First-principles data

r2SCAN+rVV10 predicts that FE Hf0.5Zr0.5O2 (orthorhombic, Pca21, (001) orientation) contacted on both sides by TaN(001) electrodes shorted together (8 cation planes thick, ordered alloy, rock-salt TaN strained to fit the film, abrupt single-domain model, polarization counted from cubic fluorite, at the interface that the polarization points away from) (remark: not checked against measurements; the electrode is strained by up to 6.9%; the film reconstructed here) has a surface density of contacts between the film's Zr and the electrode's Ta of 11.4 per nm², a min. contact length (film Zr to electrode Ta) of 3.32 angstrom and a mean separation of film Zr and electrode Ta atoms in contact across the interface of 3.51 angstrom.